Simulation summary

[hybrid DFT (HSE06)] tetragonal rutile SnO2, Sc-for-Sn substitution, charge 0, spin 1/2, about Cs symmetry, nucleus: Sc with 6 O at 2.02 to 2.26 Å, part of the defect, 2.26 Å from the atom with the most spin (remark: not checked against measurements): eQV_zz/h at the ⁴⁵Sc nucleus = -21.3 MHz, asymmetry parameter of the electric-field-gradient (EFG) tensor = 0.09
[DD-PBE0 on HSE06 geometries] cubic MgO (Fm-3m), Sc-for-Mg substitution next to a B-for-Mg substitution, charge +1, spin 1/2, about Cs symmetry, nucleus: Sc with 6 O at 2.04 to 2.19 Å, part of the defect, 3.45 Å from the atom with the most spin (remark: not checked against measurements; the sign means little, as η is near 1): eQV_zz/h at the ⁴⁵Sc nucleus = 11.1 MHz